Simulation summary

Crystal & Space group & System & Method & Principal ¹³C hyperfine value (smallest in size) [MHz] & Principal ¹³C hyperfine value (middle in size) [MHz] & Principal ¹³C hyperfine value (largest in size) [MHz] & Core-polarization part of the isotropic ¹³C hyperfine coupling [MHz] \\
\hline
4H-silicon carbide & P6$_3$mc & Tc-on-Si substitution (TcSi), 4H polytype, charge +1, spin 1, on the quasi-cubic site of Si, about C3v symmetry, nucleus: C with 3 Si at 1.89 to 1.91 Å and 1 Tc at 1.97 Å, 1.97 Å from the atom with the most spin, mean of 3 alike & HSE06 & -10.8 & -11.7 & -15.1 & 0.40 \\